Computed values

When Sr3Cr2O5 (#71) is calculated with r2SCAN+U, the net magnetization is 0.00 μB/atom. When MgAgAs-type ScAuSn is calculated with r²SCAN, the net magnetization is 0.00 μB/atom. We ran r²SCAN on CaUF6 (#187) (remark: the magnetic order is undecided) and found that its net magnetization is 0.25 μB/atom. When Tb3MgRu2 (P4/mmm) is calculated with r²SCAN (remark: 4f moments left out), the net magnetization is 0.00 μB/atom. When ThGeF8 (#63) is calculated with r2SCAN+rVV10, the net magnetization is 0.00 μB/atom. When CuSc2InS4 (#63) is calculated with r2SCAN+rVV10, the net magnetization is 0.00 μB/atom. We ran r2SCAN+U on Li5Cr9Mo2O19 (#1) and found that its net magnetization is 0.00 μB/atom. When PdPtZn2Sb2 (P-4m2) is calculated with r²SCAN, the net magnetization is 0.00 μB/atom. When KSiB3 (#8) is calculated with r2SCAN+rVV10, the net magnetization is 0.00 μB/atom. When SrBe(OH)4 (#4) is calculated with r2SCAN+rVV10, the net magnetization is 0.00 μB/atom. When MgSn3Br8 (#166) is calculated with r2SCAN+rVV10, the net magnetization is 0.00 μB/atom. When LiPbLuO4 (Imma) is calculated with r²SCAN, the net magnetization is 0.00 μB/atom.